Calculated properties

glassy Si$_3$N$_4$, reaction Si-N + H2 → Si-H + H-N of one molecule with one Si-N bond, local geometry of one site picked for low-energy transition and final states: 1.66 Å bond from the attacked Si (4 N ligands) to the leaving N (bound to 2 Si, 113° apart) | r²SCAN+rVV10 (remark: not checked against measurements; a learned potential made the glass) | energy of the molecule beside the bond before it reacts (relative to the free gas and the empty glass): 1.61 eV
MoF$_5$ on Mo(111) | r²SCAN+rVV10//rev-vdW-DF2 (remark: the same calculation in rev-vdW-DF2 missed its lab check on binding energies; some starts fell apart, so it may be short-lived) | harmonic free energy of adsorption at 10 Pa (200 °C): -4.13 eV | harmonic free energy of adsorption at 10 Pa (300 °C): -3.83 eV | harmonic free energy of adsorption at 10 Pa (400 °C): -3.53 eV